Task: estimate the DFT (r2SCAN) result for La2NiAu3Sn4 (space group P-4m2).
Answer: formation energy per atom -0.61 eV/atom

Q: What does DFT (r2SCAN) give for tetragonal Mg2Ru5GaP2 (space group P4/mbm, #127)?
A: The formation energy per atom is -0.49 eV/atom.

Task: estimate the DFT (r2SCAN) result for MgNiAl3 (space group P21/m).
Answer: formation energy per atom -0.30 eV/atom

Task: estimate the r2SCAN+rVV10 result for Na3Sr2US6 (space group C2/m).
Answer: formation energy per atom -1.88 eV/atom

Q: What does r2SCAN+rVV10 give for tetragonal Li2TlBr3 (space group P-4m2, #115)?
A: The formation energy per atom is -1.45 eV/atom.

Q: What does DFT (r2SCAN) give for rhombohedral CuInSn2 (space group R3m, #160)?
A: The formation energy per atom is 0.10 eV/atom.

Q: What does DFT (r2SCAN) give for tetragonal ordered Hf0.5Zr0.5In (space group P4/mmm, #123)?
A: The formation energy per atom is -0.35 eV/atom.

Task: estimate the DFT (r2SCAN) result for hexagonal ordered MnSb0.5As0.5 (space group P-6m2, #187).
Answer: formation energy per atom -0.30 eV/atom

Q: What does r2SCAN+rVV10 give for hexagonal Y6MnSb2 (space group P-62m, #189)?
A: The formation energy per atom is -0.71 eV/atom.

Task: estimate the DFT (r2SCAN) result for Li2RaZn2Ge2 (space group R-3m).
Answer: formation energy per atom -0.44 eV/atom

Q: What does DFT (r2SCAN) give for tetragonal Sc4MgAg (space group P4/mmm, #123)?
A: The formation energy per atom is -0.09 eV/atom.

Q: What does r2SCAN+rVV10 give for orthorhombic Rb2AgCuCl4 (space group Fddd, #70)?
A: The formation energy per atom is -1.42 eV/atom.